First-principles data

Calculations on a pair made of a Si vacancy and O at an interstitial site in 4H-SiC (P63mc) (ground-state configuration in each charge state) with DFT (r2SCAN) (remark: not checked against measurements) yield a lowest principal value of the defect elastic dipole, q = -1, Fermi energy at the valence-band maximum (expansion positive) of -13.8 eV, an intermediate principal value of the force dipole tensor (elastic dipole, positive for dilation of the crystal) in the -1 charge state, EF at the valence band top of 6.4 eV and a largest eigenvalue of the defect force-dipole tensor at charge -1, with the Fermi level at the valence band edge (positive when the defect expands the lattice) of 13.6 eV.

With hybrid DFT (HSE06), we obtain for Lu on Hf's site in monoclinic HfO2 (P21/c) (in its lowest form at each charge) (remark: not checked against measurements) a lowest principal value of the defect elastic dipole, q = -1, Fermi energy at the valence-band maximum (expansion positive) of 4.4 eV, an intermediate principal value of the force dipole tensor (elastic dipole, positive for dilation of the crystal) in the -1 charge state, EF at the valence band top of 6.4 eV and a largest eigenvalue of the defect force-dipole tensor at charge -1, with the Fermi level at the valence band edge (positive when the defect expands the lattice) of 10.4 eV.